Compound, System, Method, Remark, Result
Si(100) 2×1 with both atoms of every dimer bearing one F, "etch step (*Ge)SiF3 + HF(g) → *GeH + SiF4(g) (HF breaking the last Si-Ge back bond; once the site has reacted with 2 F2; Ge in place of three of the site's Si neighbours), 1.18 nm² cell", HSE06-D3(BJ)//r2SCAN+rVV10, not checked against measurements, adsorption energy before reaction (negative if bound) -0.34 eV; reaction energy (from the separated reactants to the separated products) -1.14 eV
H-passivated GaP(001) with a 2×2 reconstruction, "reaction Ga(CH3)3(g) + H* → Ga(CH3)2* + CH4(g) (exchange with a surface group; the molecule's C atom bonds to the surface group's H atom, and the rest of the molecule stays on the surface) at a surface P atom, one H on each dimer, 1.18 nm² cell", ωB97M-V//r2SCAN+rVV10, not checked against measurements, "adsorption energy before reaction (negative if bound) -0.90 eV; reaction energy (from the separated reactants to the separated products) -0.71 eV; reaction energy (from the separated reactants to the adsorbed products, before desorption) -0.92 eV; desorption energy of the gaseous product 0.21 eV"
bare Si(001)-2×1 surface with one C atom occupying the closest equivalent top-layer position that has no bond to the site, "reaction Si2H6(g) → Si2H5* + H* (dissociative adsorption) at the two atoms of one dimer (bare Si and bare Si), 2.36 nm² cell", HSE06-D3(BJ)//r2SCAN+rVV10, not checked against measurements, adsorption energy before reaction (negative if bound) -0.79 eV; reaction energy (from the separated reactants to the product) -2.63 eV
otherwise bare InP(001)(2×4) mixed-dimer surface, "reaction AsH3(g) + Cl* → AsH2* + HCl(g) (exchange with a surface group; the molecule's H atom bonds to the surface group's Cl atom, and the rest of the molecule stays on the surface) at a surface In atom, a neighbouring P bears H, 2.77 nm² cell", HSE06-D3(BJ)//r2SCAN+rVV10, not checked against measurements, "adsorption energy before reaction (negative if bound) -0.66 eV; reaction energy (from the separated reactants to the separated products) 0.49 eV; reaction energy (from the separated reactants to the adsorbed products, before desorption) 0.12 eV; desorption energy of the gaseous product 0.37 eV"
β-Si₃N₄(101̄0) bearing 4.5 NH₂ groups and 4.5 NH groups per nm², "reaction NH2* + H2S → SH* + NH3 (surface group's replacement), 1.32 nm² cell", r2SCAN+rVV10, not checked against measurements, "adsorption energy before reaction (negative if bound) -0.44 eV; reaction energy (from the separated reactants to the separated products) 0.21 eV; reaction energy (from the separated reactants to the separated products, at the best site found) 0.07 eV; reaction energy (from the separated reactants to the adsorbed products, before desorption) -0.20 eV; desorption energy of the gaseous product 0.42 eV"
"hydroxylated m-ZrO₂(1̄11), OH_br density = 4.5 nm⁻² (br = bridging)", "reaction O-H* + Hf(NMe2)4 → O-Hf(NMe2)3* + HNMe2 (first ligand exchange), 1.33 nm² cell", HSE06-D3(BJ)//r2SCAN+rVV10, not checked against measurements, "adsorption energy before reaction (negative if bound) -3.18 eV; reaction energy (from the separated reactants to the separated products) -3.16 eV; reaction energy (from the separated reactants to the separated products, at the best site found) -3.50 eV; reaction energy (from the separated reactants to the adsorbed products, before desorption) -3.71 eV; desorption energy of the gaseous product 0.55 eV"
"fluorinated wurtzite ZnO(10-10), with 11.9 F per nm²", "ligand transfer F* + GeCl4 → Cl* + GeFCl3, which hands Cl to a top Zn atom (originally bonded to 4 F and 1 O), 1.34 nm² cell", r2SCAN+rVV10, "not checked against measurements; the surface is metastable, as it has a lower form", "adsorption energy before reaction (negative if bound) -0.57 eV; reaction energy (from the separated reactants to the separated products) -0.47 eV; reaction energy (from the separated reactants to the adsorbed products, before desorption) -0.97 eV; desorption energy of the gaseous product 0.51 eV"
"Si₀.₇₅Ge₀.₂₅(001) 2×1, H-covered, strained to Si, −1.0%", "reaction SiH4(g) + H* → SiH3* + H2(g) (exchange with a surface group; the molecule's Si atom gives one of its own H atoms to the leaving group, and takes the surface's) at a surface Si atom, 2.36 nm² cell", RPBE//r2SCAN+rVV10, not checked against measurements; one random arrangement of the alloy, "adsorption energy before reaction (negative if bound) 0.18 eV; reaction energy (from the separated reactants to the separated products) 0.01 eV; reaction energy (from the separated reactants to the adsorbed products, before desorption) 0.01 eV; desorption energy of the gaseous product 0.00 eV"